Calculated properties

| compound | symmetry | system | method | remark | result |
|---|---|---|---|---|---|
| beta-cuprous aluminate | - | - | DFT-r2SCAN | - | theoretical smallest direct band-gap energy Eg,dir 0.81 eV |
| TiTaVO6 | I4_1md | temperature: 300 | r2SCAN+U | without scattering by spins | r2SCAN+U BTE mean phonon thermal conductivity at 300 K neglecting phonon-isotope scattering 3.72 W/(m·K) |